{"compound": "tetragonal rutile SnO2", "system": "Nb-vacancy pair (Nb_Sn–V_Sn), charge -2, spin 1/2, about C1 symmetry, nucleus: Sn with 6 O at 2.06 to 2.07 Å, 3.56 Å from the atom with the most spin", "method": "HSE06", "remark": "the isotropic part lacks core polarization", "¹¹⁹Sn isotropic hyperfine parameter [MHz]": 22.7, "anisotropic ¹¹⁹Sn hyperfine coupling constant b (A∥ = a + 2b) [MHz]": -0.86}